Relaxed structures from a DFT study of the gas-phase addition VOCl3 + Si2H6 → V(SiH3O)(SiH3)Cl3

They can include metastable forms and fragments. Learned potentials proposed many of the starting structures.

A free molecule (3 Cl, 6 H, 1 O, 2 Si and 1 V atoms, singlet), relaxed in ωB97X-D3(BJ):
13
pbc="F F F"
V -0.386 0.668 -0.913
Cl -0.791 1.096 -2.999
Cl -0.751 2.697 -0.166
Cl 1.204 -0.809 -1.374
O -1.317 -0.306 0.122
Si -1.383 -1.909 0.622
H -0.135 -2.206 1.359
H -2.564 -2.022 1.506
H -1.525 -2.765 -0.575
Si 1.622 1.297 0.438
H 1.311 2.194 1.571
H 2.445 1.975 -0.587
H 2.269 0.09 0.996
